1. Y6CO2N3 (C2/m): r2SCAN shortest Y–N bond length 2.42 angstrom, shortest Y–C bond length 2.44 angstrom, shortest Y–O bond length 2.47 angstrom
2. NaSr2AcTe4 (P2/m): r2SCAN+rVV10 density-of-states mass of conduction electrons 0.63 m_0, effective density of states in the conduction band at room temperature 1.3e+19 cm⁻³, energy separation to the next conduction band 1.75 eV, effective mass (holes) 0.96 m_0, valence-band density-of-states effective mass 1.3 m_0, valence band effective density of states Nv at room temperature 3.8e+19 cm⁻³
3. Ru5AlGe4 (P4/mmm): r2SCAN shortest Ru–Ge bond length 2.54 angstrom, shortest Ru–Al bond length 2.62 angstrom
4. SrYAu2Ge2 (P-3m1): r2SCAN 4d orbital population per Y atom (occupied states) 1.9, DOS-weighted average of E − EF over occupied Y 4d states -2.62 eV, 5d orbital population per Au atom (occupied states) 9.6, DOS-weighted average of E − EF over occupied Au 5d states -4.93 eV, 4s orbital population per Ge atom (occupied states) 1.5, DOS-weighted average of E − EF over occupied Ge 4s states -8.43 eV
5. RbBC4N4 (I41/a): r2SCAN electron band mass 17.00 m_0
6. Sc2Mg2Zn15 (R-3m): r2SCAN main component Vzz of the EFG tensor at Sc 0.14 ×10²¹ V/m², asymmetry parameter of the electric field gradient at Sc 0.00, magnitude of the Sc quadrupole coupling constant 0.734 MHz, Sc NQR frequency ν_NQR (highest line) 0.157 MHz, main component Vzz of the EFG tensor at Mg 0.13 ×10²¹ V/m², asymmetry parameter of the electric field gradient at Mg 0.00
7. Rb2MgGeTe4 (I-42m): r2SCAN+rVV10 main component Vzz of the EFG tensor at Rb 5.20 ×10²¹ V/m², asymmetry parameter of the electric field gradient at Rb 0.33, magnitude of the Rb quadrupole coupling constant 16.8 MHz, Rb NQR frequency ν_NQR (highest line) 8.55 MHz, main component Vzz of the EFG tensor at Mg -0.66 ×10²¹ V/m², asymmetry parameter of the electric field gradient at Mg 0.00
8. Zr2Nb3W (R-3m): r2SCAN average volume per atom 19.7 A^3/atom
9. Ca3Ni4Ga2 (C2/m): r2SCAN C46 9.2 GPa
10. V-phase Ti4Ni4Si7: r2SCAN main component Vzz of the EFG tensor at Ni -2.51 ×10²¹ V/m², asymmetry parameter of the electric field gradient at Ni 0.37, magnitude of the Ni quadrupole coupling constant 9.82 MHz, Ni NQR frequency ν_NQR (highest line) 5.02 MHz
11. TlBH4 (F-43m): r2SCAN shifted to the HSE06 gap threshold energy for direct absorption of 10 per micrometer 5.14 eV, α_dir(589 nm) 0.00 per μm, theoretical maximum power conversion efficiency of a 0.5 μm thick solar cell from direct absorption 0.0 %
12. MnPt2Zn6 (C2/m): r2SCAN Bader partial charge averaged over Mn sites 0.81 e, Bader partial charge averaged over Pt sites -1.09 e, Bader partial charge averaged over Zn sites 0.23 e
13. CoPt4Cu5 (P-1): r2SCAN magnetization 0.25 T, spin polarization ratio at the Fermi level -29 %
14. TlErTe2 (R-3m): r2SCAN+rVV10 average volume per atom 33.5 A^3/atom
15. Ag3Au6Ge (P21/m): r2SCAN average volume per atom 17.5 A^3/atom
16. HfCu2Ga3 (Cmmm): r2SCAN density of states at the Fermi level 0.31 per eV per atom